Computed values

NaBrF2 [P63/mmc, No. 194] / BEEF-vdW / enthalpy of formation -1.83 eV per atom
Na2HgSiS4 [I-42m, No. 121], -4.5% uniaxial strain along [110], other dimensions held / PBEsol / minimum optical phonon frequency ω_min at the Γ point (imaginary modes negative) 32.84 cm^-1
Hf2CoPtGe2 [P3m1] / r²SCAN / volume per atom 16.5 Å^3/atom
AuAg3 [I4/mmm, No. 139], -1% biaxial strain in the (001) plane / MACE-MPA-0 (machine-learned potential) / energy relative to the unstrained structure 0.860 meV atom⁻¹ / average in-plane normal stress (+ tensile, − compressive) -0.797 GPa
YCo3B2 [P6/mmm, No. 191] / PBEsol / ρ0 × λ (∥ c) 4.650 10⁻¹⁶ Ω m²
Ba4BiAsO8 [Cmmm, No. 65] / r²SCAN / electron effective mass m* 0.52 m_e
YPtAuAg [I-4m2, No. 119], +0.5% uniaxial strain along [001] / r²SCAN+rVV10 / average DOS within approximately ±0.2 eV of the Fermi level 0.385 states/eV per atom / ⟨vF⟩ 5.633 10⁵ m/s / energy relative to the unstrained structure 0.122 meV atom⁻¹ / uniaxial stress (+ tensile, − compressive) 0.484 GPa
IrRhPt10 [C2/m, No. 12], +3% biaxial strain in the (001) plane / r²SCAN+SOC / calculated VBM–CBM gap 0.00 eV
In2GaP3 [I-4m2, No. 119], -2.25% biaxial strain in the (001) plane, other dimensions held / HSE06 / calculated VBM–CBM gap 1.88 eV
SnGeSiO6 [P312] / optB88-vdW / enthalpy of formation -2.19 eV per atom
ZnO [R3m, No. 160], +4.5% uniaxial strain along [0001] / r²SCAN / lattice constant a 3.191 Å / c lattice constant 24.64 Å / crystal density 5.598 g cm⁻³ / average distance from each atom to its closest neighbor 1.986 Å / shortest bond length from Zn to its first coordination sphere 1.985 Å / distance from Zn to its farthest first-shell neighbor 1.997 Å [experimental value: unstrained ZnO (hexagonal, P63mc): density = 5.66 g/cm³]
In6As2Se3S [C2, No. 5] / PET-MAD-S 1.6 (machine-learned potential) / G_Hill 29.55 GPa / Hill Young's modulus EH 75.56 GPa / frequency of the highest optical mode at Γ in the computed cell 174.2 cm^-1 / Poisson's ratio (Hill) 0.279 / speed of sound (longitudinal, polycrystalline) 3.874 km/s / polycrystalline transverse sound velocity 2.146 km/s
ScHfSbO6 [P312, No. 149] / r²SCAN (remark: without LO-TO splitting) / highest optical phonon frequency at Γ 682 cm^-1
HfTi2NbN4 [P3m1, No. 156] / HSE06 / average DOS within approximately ±0.2 eV of the Fermi level 0.337 states/eV per atom
SiS2 [Pnnm] / HISS / calculated lowest direct bandgap 2.539 eV
V3S2 [I4/mmm, No. 139], at 3 GPa / r²SCAN+D3(BJ) / minimum optical phonon frequency ω_min at the Γ point (imaginary modes negative) 97.59 cm^-1
TaNb3V4Al4 [Pmm2, No. 25] / PBEsol / volume per atom 15.2 Å^3/atom
Li2YLuSeS3 [Pm] / PET-OMat-S+D3(BJ) (machine-learned potential) (remark: without LO-TO splitting) / highest optical phonon frequency at Γ 309 cm^-1
ZnTiTeO6 [P312] / SevenNet-0 (machine-learned potential) / enthalpy of formation -1.75 eV per atom
Ag3Ga [Pm-3m, No. 221], +1.6% biaxial strain in the (111) plane / rSCAN / calculated VBM–CBM gap 0.00 eV
LiHfIrSn [F-43m, No. 216] / r²SCAN (remark: doubtful: two programs disagree under PBEsol) / electron effective mass m* 5.54 m_e
Ag2ZnPbSe4 [I-4] / HISS+SOC / calculated lowest direct bandgap 0.456 eV
InGaN2 [R3m, No. 160], +2% biaxial strain in the (0001) plane / r²SCAN / energy relative to the unstrained structure 10.26 meV atom⁻¹ / average in-plane normal stress (+ tensile, − compressive) 6.092 GPa
VZn3 [Fmmm, No. 69] / MACE-MPA-0 (machine-learned potential) / frequency of the highest optical mode at Γ in the computed cell 236.7 cm^-1
BaTeF6 [Fm-3m, No. 225] / PBEsol / bulk elastic modulus 42 GPa
Lu2Si2O7 [C2/m], -3% biaxial strain in the (100) plane / r²SCAN / energy relative to the unstrained structure 15.76 meV atom⁻¹ / average in-plane normal stress (+ tensile, − compressive) -6.754 GPa
LaIrGa5 [P4/mmm, No. 123] / PBEsol / enthalpy of formation -0.56 eV per atom
La3RuZn2 [P4/mmm, No. 123] / vdW-DF-cx / enthalpy of formation -0.22 eV per atom
Zr4AuCu [Cmmm] / MACE-MPA-0 (machine-learned potential) (remark: without LO-TO splitting) / highest optical phonon frequency at Γ 200 cm^-1
Hf2Mo3VC6 [P3m1, No. 156] / PET-OMAD-S (machine-learned potential) / volume per atom 10.5 Å^3/atom
CaSnN2 [P4/nmm, No. 129] / PET-MAD-S 1.6 (machine-learned potential) / enthalpy of formation -0.45 eV per atom
Ag4Sn [C2/m, No. 12] / r²SCAN / enthalpy of formation 0.02 eV per atom